First-principles data

SevenNet-l3i5 (machine-learned potential) run on Sc3TiSn2N2 (space group P3m1), +1.6% biaxial strain in the (0001) plane finished: energy relative to the unstrained structure = 5.721 meV atom⁻¹, average in-plane normal stress (+ tensile, − compressive) = 3.412 GPa
CHGNet 0.3.0 (machine-learned potential) run on B2 LuZn (space group Pm-3m), -1.6% biaxial strain in the (001) plane finished: energy relative to the unstrained structure = 1.807 meV atom⁻¹, average in-plane normal stress (+ tensile, − compressive) = -0.836 GPa
MS-B86bl run on Ti2PtAl3 (space group No. 194), ε_biax = +3% in the (0001) plane (remark: doubtful) finished: energy relative to the unstrained structure = 20.09 meV atom⁻¹, average in-plane normal stress (+ tensile, − compressive) = 6.639 GPa
MACE-MPA-0 (machine-learned potential) run on HfCoGe (space group No. 62), ε_biax = -1.2% in the (001) plane finished: energy relative to the unstrained structure = 3.299 meV atom⁻¹, average in-plane normal stress (+ tensile, − compressive) = -2.856 GPa
r2SCAN run on Ti2CoNiSi2 (space group No. 160), +3% equibiaxial strain in (0001), other strain components zero finished: energy relative to the unstrained structure = 26.61 meV atom⁻¹, average in-plane normal stress (+ tensile, − compressive) = 9.178 GPa
PET-MAD-S 1.6 (machine-learned potential) run on MnP-type ZrTe, under +3% shear between [010] and [001] finished: energy relative to the unstrained structure = 2.669 meV atom⁻¹, shear component of the stress tensor = 1.134 GPa
GFN1-xTB (tight binding) run on Ti2V2C3 (space group No. 160), +2% equibiaxial strain in (0001), other strain components zero finished: energy relative to the unstrained structure = 13.37 meV atom⁻¹, average in-plane normal stress (+ tensile, − compressive) = 8.783 GPa
MACE-MPA-0 (machine-learned potential) run on PuCo2Si2 (space group Fmmm), +2.25% uniaxial strain along [100] finished: energy relative to the unstrained structure = 3.565 meV atom⁻¹, σ (uniaxial, tension positive) = 3.299 GPa
r2SCAN run on NiAs-type BaO, ε_biax = -3% in the (10-10) plane finished: energy relative to the unstrained structure = 16.68 meV atom⁻¹, average in-plane normal stress (+ tensile, − compressive) = -4.254 GPa
BLYP run on NaScAs2O7 (space group No. 5), ε_biax = +2% in the (001) plane finished: energy relative to the unstrained structure = 3.988 meV atom⁻¹, average in-plane normal stress (+ tensile, − compressive) = 2.252 GPa
r2SCAN run on InGaAs2 (space group P3m1), +1.6% biaxial strain in the (10-10) plane finished: energy relative to the unstrained structure = 4.832 meV atom⁻¹, average in-plane normal stress (+ tensile, − compressive) = 1.875 GPa
PBEsol run on La2Mo4O15 (space group P21/c), -0.5% biaxial strain in the (001) plane finished: energy relative to the unstrained structure = 0.203 meV atom⁻¹, average in-plane normal stress (+ tensile, − compressive) = -0.432 GPa
MACE-MPA-0 (machine-learned potential) run on α-WO3 (space group No. 129), under +2.25% shear between [100] and [001] finished: energy relative to the unstrained structure = 1.402 meV atom⁻¹, shear component of the stress tensor = 1.375 GPa
MACE-MPA-0 (machine-learned potential) run on post-perovskite Fe2O3 (space group Cmcm), -2.4% biaxial strain in the (001) plane, other dimensions held finished: energy relative to the unstrained structure = 17.11 meV atom⁻¹, average in-plane normal stress (+ tensile, − compressive) = -11.62 GPa
PBEsol run on RhCo6Pt (space group No. 123), ε_biax = -3% in the (100) plane (remark: doubtful) finished: energy relative to the unstrained structure = 20.78 meV atom⁻¹
PBEsol run on Cs3Cl2Br (space group P-6m2), +0.8% uniaxial strain along [0001] finished: energy relative to the unstrained structure = 0.156 meV atom⁻¹, σ (uniaxial, tension positive) = 0.169 GPa
MACE-MPA-0 (machine-learned potential) run on KNaTa2O6 (space group No. 38), +4.5% equibiaxial strain in (001), other strain components zero finished: energy relative to the unstrained structure = 56.47 meV atom⁻¹, average in-plane normal stress (+ tensile, − compressive) = 13.76 GPa
MACE-MPA-0 (machine-learned potential) run on Au8In2Bi (space group No. 2), ε_biax = -0.8% in the (100) plane (remark: doubtful) finished: energy relative to the unstrained structure = 0.325 meV atom⁻¹, average in-plane normal stress (+ tensile, − compressive) = -0.304 GPa
PET-OMat-S (machine-learned potential) run on YBiO4 (space group I41/amd), -2.4% biaxial strain in the (001) plane, other dimensions held finished: energy relative to the unstrained structure = 13.61 meV atom⁻¹, average in-plane normal stress (+ tensile, − compressive) = -5.890 GPa
LAK run on Ca2SnO4 (space group No. 55), ε_biax = +1.5% in the (010) plane finished: energy relative to the unstrained structure = 3.474 meV atom⁻¹, average in-plane normal stress (+ tensile, − compressive) = 3.226 GPa
Hartree-Fock run on CdHg3Zn4Se8 (space group No. 156), ε_biax = -0.8% in the (10-10) plane finished: energy relative to the unstrained structure = 1.061 meV atom⁻¹, average in-plane normal stress (+ tensile, − compressive) = -0.756 GPa
PET-OMat-S (machine-learned potential) run on BaNiGa2 (space group Cmcm), +2.25% shear strain between [001] and [010] finished: energy relative to the unstrained structure = 0.446 meV atom⁻¹, shear component of the stress tensor = 0.349 GPa
r2SCAN run on Cu4Al (space group No. 198), +2% equibiaxial strain in (110), other strain components zero finished: energy relative to the unstrained structure = 8.768 meV atom⁻¹, average in-plane normal stress (+ tensile, − compressive) = 5.787 GPa
vdW-DF-cx run on MgIn2 (space group No. 139), +4.5% uniaxial strain parallel to [110] (remark: doubtful) finished: energy relative to the unstrained structure = 3.145 meV atom⁻¹
MACE-MPA-0 (machine-learned potential) run on PdAu2In (space group No. 156), uniaxial ε_[11-20] = -2.25%, ε_⊥ = 0 finished: energy relative to the unstrained structure = 2.984 meV atom⁻¹, σ (uniaxial, tension positive) = -2.379 GPa
PBEsol run on high-pressure clinoenstatite (MgSiO3), under +5.4% shear between [001] and [010] finished: energy relative to the unstrained structure = 8.519 meV atom⁻¹, shear component of the stress tensor = 4.984 GPa
PET-OMat-S (machine-learned potential) run on MgZnO2 (space group No. 8), ε_biax = +1.6% in the (001) plane finished: energy relative to the unstrained structure = 3.544 meV atom⁻¹, average in-plane normal stress (+ tensile, − compressive) = 2.841 GPa
PET-MAD-S 1.6 (machine-learned potential) run on NaSrRhF6 (space group No. 149), ε_biax = +0.8% in the (0001) plane finished: energy relative to the unstrained structure = 0.329 meV atom⁻¹, average in-plane normal stress (+ tensile, − compressive) = 0.435 GPa
MACE-MPA-0 (machine-learned potential) run on La2NiO4 (space group No. 139), ε_biax = +2% in the (001) plane finished: energy relative to the unstrained structure = 7.126 meV atom⁻¹, average in-plane normal stress (+ tensile, − compressive) = 4.065 GPa
MACE-MPA-0 (machine-learned potential) run on Nb3Ru4In (space group No. 166), +1.5% equibiaxial strain in (0001), other strain components zero finished: energy relative to the unstrained structure = 9.758 meV atom⁻¹, average in-plane normal stress (+ tensile, − compressive) = 6.162 GPa
PBEsol run on BaCaAg2As2 (space group No. 164), uniaxial ε_[11-20] = +1.5%, ε_⊥ = 0 finished: energy relative to the unstrained structure = 1.983 meV atom⁻¹, σ (uniaxial, tension positive) = 1.901 GPa
r2SCAN run on AgCu2Al (space group No. 6), -1.2% uniaxial strain parallel to [010] (remark: doubtful) finished: energy relative to the unstrained structure = 0.484 meV atom⁻¹